When an O atom (bonded to C and Hf, and to Cu of the surface; one of 2 alike) of intact adsorbed Hf(OMe)4 on pristine Cu(111) (at a coverage of 1.14/nm²) is calculated with PBEsol ΔSCF on r²SCAN+rVV10 geometries (remark: its lab check passed, but had no case like this), the Fermi-referenced O 1s XPS binding energy calibrated to a single measured peak is 531.19 eV.
We ran transition-state theory on HSE06-D3(BJ)//r²SCAN+rVV10 on the reaction [C5H7O2]* + Mo(cht)(CO)3 → [C5H7O2]Mo(cht)(CO)2* + CO (Mo(cht)(CO)3 = tricarbonyl(cycloheptatriene)molybdenum) at a full inhibitor layer of acetylacetone (enol) (bound by Hacac + NH2* → C5H7O2* + NH3; 3.4 per nm²) on amorphous Si3N4 with 4.3 NH2 and 4.3 NH per nm² (1.16 nm² cell, gas at 10 Pa) (remark: not checked against measurements; an unconfirmed saddle; its edge-sharing tetrahedra may be unusually reactive; one patch of a glass that a learned potential made; the slab has a lower form; with estimated vibrations) and found that its log10 of the net rate per site in s⁻¹ at 150 °C, for this reaction in the absence of competing ones is -11.3, its log10 of the net rate per site in s⁻¹ at 250 °C, for this reaction in the absence of competing ones is -9.3 and its log10 of the net rate per site in s⁻¹ at 350 °C, for this reaction in the absence of competing ones is -7.9.
When an O atom (bonded to 2 In and 1 Ga; 3.05 Å from the defect) at an O vacancy holding one H (charge +1; as H on metal; the missing O was bonded to 1 In, 1 Ga and 1 Zn; nearest metals In at 2.1 Å, Zn at 2.4 Å, Ga at 3.3 Å, In at 3.5 Å and Zn at 3.7 Å) in InGaZnO4 (amorphous, low density, 5.24 g/cm³) is calculated with r²SCAN (remark: such values missed their lab check; a learned potential made the glass; includes a lasting rearrangement of the glass), the ¹⁷O quadrupole coupling constant (C_Q) is 5.33 MHz and the EFG tensor asymmetry is 0.36.
We ran r²SCAN on a Ga atom (bonded to 4 O; 3.61 Å from the defect) at interstitial H (charge -1; as a hydroxyl; nearest metals Zn at 2.5 Å, Zn at 2.7 Å, Zn at 2.8 Å, Ga at 2.9 Å and Ga at 3.0 Å) in amorphous oxide of Ga and Zn in the atomic ratio 1:2 (remark: not checked against measurements; a learned potential made the glass; it may ionize in a larger cell; metals trap two of the electrons, and in HSE06 such forms are almost never as stable as charge +1; without the cell's charged background, about 0.2 eV higher per unit of positive charge; with the core hole its sign may differ) and found that its initial-state Ga 1s core-level shift (CLS) from the mean Ga binding energy in the defect-free film is -0.27 eV and its defect-induced initial-state shift in the Ga 1s binding energy of the same atom is -0.04 eV.
When the reaction Si-H + NH3 → Si-NH2 + H2 of one molecule with one Si-H bond in Si44N62H26 model of a-SiN:H with 20% hydrogen content (a single 1.46 Å bond taken as typical, Si under attack has 1 Si–H and 3 Si–N bonds, leaving H is bonded to 1 Si) is calculated with transition-state theory on r²SCAN+rVV10 (remark: not checked against measurements; the glass is a bond-switching model; may be several orders of magnitude too high; no tunnelling or back reaction), the decadic logarithm of the rate coefficient in s⁻¹ for a molecule in the site neighbouring the bond at 25 °C is -30.9 and the decadic logarithm of the rate in s⁻¹, normalised per bond, with the dissolved molecules in equilibrium with 1 bar of gas at 25 °C is -30.9.
When oxygen atoms inserted at random interstitial positions in Al3Ru2 [I4/mmm] (defect-to-lattice-site ratio 3.0:100) is calculated with PBEsol, the g(EF), electronic density of states per atom at the Fermi level is 0.27 states/(eV atom).
We ran HSE06 ΔSCF on an O atom (bonded to 2 Si at 1.61 to 1.67 Å with an angle of 130°; 3.5 Å from the defect's centre; 1.3 Å into the amorphous SiO2 from the interface) at an O vacancy with added F (charge 0; spin moment 1 μB; 3.8 Å into the amorphous SiO2 from the interface) in a stack of SiO2/Si0.75Ge0.25(001) strained to Si (remark: atoms' shifts narrowly missed their lab check; one small model of the interface; the alloy is an ordered stand-in; the mean of any spin-split line) and found that its oxygen 1s binding energy minus its average over the interior of the amorphous SiO2 lacking the defect is -1.08 eV.
When the gas-phase reaction Zr(iPr)(NMe2)3 → ZrH(NMe2)3 + propene is calculated with ωB97M-V//PBE0-D3(BJ) (remark: not checked against measurements), the one-step enthalpic barrier at 298 K is 123.5 kJ mol⁻¹, the one-step free-energy barrier, ΔG‡, at T = 298 K and p = 1 bar is 128 kJ mol⁻¹, the one-step free-energy barrier, ΔG‡, at T = 500 K and p = 1 bar is 130 kJ mol⁻¹ and the one-step free-energy barrier, ΔG‡, at T = 700 K and p = 1 bar is 133 kJ mol⁻¹.
When an O atom (of a hydroxyl; neighbours Ga at 1.85 Å (which has 4 O), In at 2.21 Å (6 O); H at 1.000 Å; 1.0 Å from the defect) at interstitial H (charge +1; as a hydroxyl; nearest metals Ga at 2.4 Å, In at 2.6 Å, In at 2.9 Å, Zn at 3.0 Å and Ga at 3.1 Å) in amorphous phase of In-Ga-Zn-O with 2:3:1 cation stoichiometry is calculated with r²SCAN (remark: such values missed their lab check; a learned potential made the glass; includes a lasting rearrangement of the glass), the ¹⁷O quadrupole coupling constant (C_Q) is 6.50 MHz and the EFG tensor asymmetry is 0.41.
When an O atom (of a hydroxyl; neighbours In at 2.19 Å (which has 6 O), In at 2.29 Å (6 O), In at 2.33 Å (6 O); H at 0.992 Å; 0.99 Å from the defect) at interstitial H (charge +1; as a hydroxyl; nearest metals In at 2.7 Å, In at 2.8 Å, In at 2.8 Å, In at 3.0 Å and In at 3.0 Å) in amorphous In-Ga oxide (In:Ga = 3:1) is calculated with r²SCAN ΔSCF (remark: a learned potential made the glass; includes a lasting rearrangement of the glass; without the cell's charged background, about 0.2 eV higher per unit of positive charge), the oxygen 1s core-level binding energy minus its mean value in the film without defects is 1.02 eV.
We ran DD-r²SCAN on the V_C–V_Si complex in 4H-silicon carbide (hk configuration, Si(h) and C(k) sites, total magnetic moment 1 μ_B for q = +1 and 2 μ_B for q = 0) (remark: the spin is unsure; may be a broken-symmetry spin state; such values missed their lab check) and found that its luminescence band width at 0 K for capture of an electron by the defect with charge +1 is 0.34 eV and its full width at half maximum of the emission band at 0 K for hole capture at charge 0 is 0.34 eV.
We ran a collision-limit estimate on ωB97M-V//PBE0-D3(BJ) on the gas-phase reaction GaCl2(OMe) → GaCl(OMe) + Cl (remark: not checked against measurements) and found that its upper bound on log10(k∞/s⁻¹) at 200 °C is -28.0, its upper bound on log10(k∞/s⁻¹) at 300 °C is -20.2 and its upper bound on log10(k∞/s⁻¹) at 400 °C is -14.6.
When an O atom (bonded to 2 In and 1 Zn; to 3 In without the defect; 2.83 Å from the defect) at an O vacancy holding two H (charge 0; as two H on metals; the missing O was bonded to 4 In; nearest metals In at 1.9 Å, In at 2.4 Å, In at 2.6 Å, In at 3.5 Å and In at 3.6 Å) in amorphous phase of In-Ga-Zn-O with 2:1:1 cation stoichiometry is calculated with LAK on r²SCAN geometries (remark: such values missed their lab check; a learned potential made the glass; includes a lasting rearrangement of the glass), the ¹⁷O quadrupole coupling constant (C_Q) is 3.81 MHz.
When [CuF2(H2O)4] in water (octahedral, S = 1/2) is calculated with B3LYP-D4/C-PCM with no outer waters, the highest normal-mode frequency (harmonic) is 3838 1/cm.
We ran B2GP-PLYP-D3(BJ)//ωB97X-D3(BJ) on the gas-phase dissociative electron attachment e⁻ + W(O)Me → WO + CH3⁻ (remark: not checked against measurements; a ground state's spin is unsure) and found that its thermochemical reaction threshold ΔE(0 K) is 2.68 eV.
We ran r²SCAN (VASP) on yttrium replacing gallium at the intrinsic stacking fault on the (111) plane in gallium phosphide (GaP) [F-43m] (q = 0) and found that its net atomic charge of Y from Bader analysis, site nearest the fault plane is 1.8 e, its minimum Y–P separation for the site nearest the fault plane is 2.639 Å, its Y off-site displacement (site nearest the fault plane) is 0.12 Å, its Q_Bader(Y), far from the fault is 1.8 e, its shortest nearest-neighbour distance d(Y–P) at a site remote from the fault is 2.635 Å and its off-center displacement of Y far from the fault is 0.02 Å.